- wurtzite GaN (P63mc), Si on N's site, net spin 1 μB at charge 0 and 0 μB at charge -1: DD-r2SCAN + one-dimensional multiphonon theory with HSE06 coupling (remark: other routes probably dominate; such values missed their lab check badly, and real capture can be far faster) σn(T = 300 K) for direct multiphonon capture of an electron at a defect of charge 0 1.3e-23 cm²
- alpha-Al2O3 (R-3c), Br on O's site, net spin 1 μB at charge +2 and 0 μB at charge +1, in a metastable form at charge +1: DD-r2SCAN + one-dimensional multiphonon theory with HSE06 coupling (remark: one charge is never the lowest (negative U); from an extrapolated curve; other routes probably dominate; such values missed their lab check badly, and real capture can be far faster) σp (direct multiphonon, 300 K, q = +1) 4.7e-22 cm²
- alpha-quartz silicon(IV) oxide, As_O, M_tot = 0 μ_B at q = +1, M_tot = 1 μ_B at q = 0: r2SCAN + one-dimensional multiphonon theory with HSE06 coupling (remark: the spin is unsure; a lower state was found; such values missed their lab check badly, and real capture can be far faster) σp (direct multiphonon, 300 K, q = 0) 3.7e-18 cm²
- 4H-SiC (P63mc), interstitial Ta, net spin 1 μB at charge +2 and 0 μB at charge +1: DD-r2SCAN + one-dimensional multiphonon theory with HSE06 coupling (remark: from an extrapolated curve; other routes probably dominate; such values missed their lab check badly, and real capture can be far faster) σn(T = 300 K) for direct multiphonon capture of an electron at a defect of charge +2 1.2e-21 cm²
- β-trisilicon tetranitride (P6₃/m, no. 176), Mn_Si, M_tot = 4 μ_B at q = -1, M_tot = 5 μ_B at q = -2: HSE06 + one-dimensional multiphonon theory (remark: from an extrapolated curve; other routes probably dominate; such values missed their lab check badly, and real capture can be far faster) σp (direct multiphonon, 300 K, q = -2) 1.4e-23 cm², σp (direct multiphonon, 150 K, q = -2) 1.4e-23 cm², σp (direct multiphonon, 450 K, q = -2) 3.4e-23 cm², hole capture coefficient Cp at room temperature by direct multiphonon capture, initial charge state -2 1.6e-16 cm³/s, local Arrhenius activation energy of the cross-section for capturing a hole at charge -2, near 300 K 0.03 eV
- Si (elemental silicon), Au_Si–Hᵢ, M_tot = 1 μ_B at q = -1, M_tot = 0 μ_B at q = -2: HISS + one-dimensional multiphonon theory with HSE06 coupling (remark: such values missed their lab check badly, and real capture can be far faster) σn(T = 300 K) for direct multiphonon capture of an electron at a defect of charge -1 3.2e-17 cm²
- zinc-blende Si₀.₅Ge₀.₅, V_Si, ordered-alloy cell, N↑ − N↓ equivalent to 3 μB with defect charge -1 and 2 μB with defect charge -2: r2SCAN + one-dimensional multiphonon theory with HSE06 coupling (remark: the spin is unsure; such values missed their lab check badly, and real capture can be far faster) σn(T = 300 K) for direct multiphonon capture of an electron at a defect of charge -1 2.1e-16 cm²
- monoclinic HfO2 (P21/c), interstitial Mo, net spin 1 μB at charge -1 and 0 μB at charge -2: HSE06 + one-dimensional multiphonon theory (remark: the carrier changes its orbital on the way; such values missed their lab check badly, and real capture can be far faster) σn(T = 300 K) for direct multiphonon capture of an electron at a defect of charge -1 1.8e-17 cm², σn(T = 150 K) for direct multiphonon capture of an electron at a defect of charge -1 1.4e-18 cm², σn(T = 450 K) for direct multiphonon capture of an electron at a defect of charge -1 6e-17 cm², electron trapping coefficient at room temperature via direct multiphonon emission, trap charge state -1 prior to capture 1.6e-10 cm³/s, thermal activation energy of σn near 300 K, electron capture at q = -1 0.09 eV